Task: estimate the rev-vdW-DF2 result for the reaction Cu(hfac)* + H* → Cu* + Hhfac* on Al/Cu-terminated η2-CuAl(001) (axes b < c < a) (Hhfac: hexafluoroacetylacetone (enol), hfac: hexafluoroacetylacetonate) (remark: this method missed its lab check; the saddle is only one stage's, and another may be higher; DFT didn't follow the whole path).
Answer: transition-state energy relative to the separately adsorbed reactants 1.49 eV

Q: What does RPBE//rev-vdW-DF2 give for the elementary step CH₂CH(CH₂)O* + O* → CH₂CH(CH)O* + OH* on Ir(100)?
A: The transition-state energy relative to the separately adsorbed reactants is 1.05 eV.

Task: estimate the RPBE//rev-vdW-DF2 result for the reaction Ni(CH2CHCH2)2* + H* → Ni(CH2CHCH2)* + CH3CHCH2* on Ni/Si-terminated NiSi(010) (axes b < a < c) (remark: a much lower path may exist; only an estimate, as no saddle converged).
Answer: transition-state energy relative to the separately adsorbed reactants 1.89 eV

Task: estimate the rev-vdW-DF2 result for the reaction MoH2Cp2* + O* → MoH2(cyclo[CCHCHCHCH])(Cp)* + OH* on Mo(111) (remark: this method missed its lab check; an adsorbate's ring lies on the surface, and has nearly left its metal; further bonds break past the saddle).
Answer: transition-state energy relative to the separately adsorbed reactants 1.28 eV

Task: estimate the optB88-vdW//rev-vdW-DF2 result for the reaction of adsorbed Ta(CH₃O)(NH₂) with adsorbed H to form adsorbed Ta(NH₂) and CH₃OH on the N-terminated (101̄1) surface of ε-TaN (remark: the same calculation in rev-vdW-DF2 missed its lab check; the saddle is only one stage's, and another may be higher; DFT didn't follow the whole path).
Answer: transition-state energy relative to the separately adsorbed reactants 3.04 eV

Task: estimate the rev-vdW-DF2 result for the reaction Ru(acac)2(CO)2* + O* → Ru(acac)(CO)2* + CH3C(O)2CHC(CH3)O* on Ru(10-11) (acac: acetylacetonate) (remark: this method missed its lab check; the saddle is only one stage's, and another may be higher; the barrier may be far too high, as the path may not begin at the reactant's lowest pose; DFT didn't follow the whole path).
Answer: transition-state energy relative to the separately adsorbed reactants 1.89 eV

Task: estimate the optB88-vdW//rev-vdW-DF2 result for the reaction Si2H6* + I* → SiH3SiH2* + HI* on Si-terminated tetragonal MoSi2(112) precovered with 5.6 I per nm² (1.24 nm² cell) (remark: the same calculation in rev-vdW-DF2 missed its lab check on clean surfaces' barriers; the surface itself rearranges; the layer rearranges into a higher form than its reference, and a lower one may exist; the search may have missed a lower arrangement of the layer).
Answer: transition-state energy relative to the separately adsorbed reactants 1.52 eV, E_a of the reverse step, with the products adsorbed apart as the reference 0.95 eV and transition-state destabilization relative to the clean surface, both energies referenced to the gas (positive = less stable) 1.41 eV

Task: estimate the optB88-vdW//rev-vdW-DF2 result for the reaction Zr(CH3)2Cp2* + H* → Zr(CH3)Cp2* + CH4* on Al-terminated D023-ZrAl3(110) (remark: the same calculation in rev-vdW-DF2 missed its lab check; the barrier may be far too high, as the path may not begin at the reactant's lowest pose).
Answer: transition-state energy relative to the separately adsorbed reactants 0.78 eV